Simulation summary

Zr6CuSi8S4 (Cmcm) by r2SCAN -> total magnetic moment per atom 0.00 μ_B/atom
W3Ni4Pt2 (P21/m) by r2SCAN -> total magnetic moment per atom 0.00 μ_B/atom
MgBe2(PO4)2 (P-3) by PBE0 -> total magnetic moment per atom 0.00 μ_B/atom
tetragonal Sc4Se5 (#87) by r2SCAN -> total magnetic moment per atom 0.00 μ_B/atom
tetragonal Ba4SrO5 (#87) by r2SCAN -> total magnetic moment per atom 0.00 μ_B/atom
hexagonal Sc2Te3 (#193) by r2SCAN+rVV10 -> total magnetic moment per atom 0.00 μ_B/atom
orthorhombic BaAg2SiO4 (#23) by r2SCANh -> total magnetic moment per atom 0.00 μ_B/atom
orthorhombic KGdHfO4 (#62) by r2SCAN -> total magnetic moment per atom 0.00 μ_B/atom
orthorhombic Cr3C2 (#70) by r2SCAN -> total magnetic moment per atom 0.00 μ_B/atom
trigonal Li2Ir (#164) by r2SCAN -> total magnetic moment per atom 0.00 μ_B/atom
orthorhombic RaNi2P4 (#71) by r2SCAN -> total magnetic moment per atom 0.00 μ_B/atom
monoclinic CuMg24Cd7O31F (#8) by r2SCANh -> total magnetic moment per atom 0.00 μ_B/atom
orthorhombic ZrIrAl (#62) by HSE06 -> total magnetic moment per atom 0.00 μ_B/atom
Pd3Pt3BeTe2 (P-62m) by r2SCAN -> total magnetic moment per atom 0.00 μ_B/atom
MnFe5Al6 (Cmmm) by r2SCAN -> total magnetic moment per atom 0.04 μ_B/atom
Ba2HfZrO6 (Fm-3m) by HSE06 -> total magnetic moment per atom 0.00 μ_B/atom
monoclinic LiMgIn37CrN40 (#6) by r2SCAN -> total magnetic moment per atom 0.00 μ_B/atom
tetragonal K2Zn13Te14 (#137) by r2SCAN+rVV10 -> total magnetic moment per atom 0.00 μ_B/atom
LiAlP2Se6 (P-31c) by r2SCAN -> total magnetic moment per atom 0.00 μ_B/atom
tetragonal Cs2LiCuTe2 (#115) by HSE06+D3 -> total magnetic moment per atom 0.00 μ_B/atom
orthorhombic KSn2Ge3 (#63) by r2SCAN -> total magnetic moment per atom 0.00 μ_B/atom
trigonal Zr2Ta3Hg2C4 (#164) by PBEsol -> total magnetic moment per atom 0.00 μ_B/atom
orthorhombic NaWO3 (#62) by r2SCAN -> total magnetic moment per atom 0.00 μ_B/atom
CsLa3Hf4Sb2Te2O24 (P-3) by r2SCAN -> total magnetic moment per atom 0.00 μ_B/atom
CsTa3Te2S4 (Amm2) by r2SCAN -> total magnetic moment per atom 0.00 μ_B/atom
Mg10(CN2)9BrCl (P3m1) by r2SCAN+rVV10 -> total magnetic moment per atom 0.00 μ_B/atom
tetragonal RhIr7BeHgAl6 (#129) by r2SCAN -> total magnetic moment per atom 0.00 μ_B/atom
hexagonal AcAg35 (#187) by r2SCAN -> total magnetic moment per atom 0.00 μ_B/atom
tetragonal ZrCu (#129) by r2SCAN -> total magnetic moment per atom 0.00 μ_B/atom
Sc2WRu5B2 (P4/mbm) by r2SCAN -> total magnetic moment per atom 0.00 μ_B/atom
MgTe2 (P-3m1) by rev-vdW-DF2 -> total magnetic moment per atom 0.00 μ_B/atom
triclinic Er6NiAl5O18 (#2) by r2SCAN (remark: 4f moments left out; the magnetic order is undecided) -> total magnetic moment per atom 0.03 μ_B/atom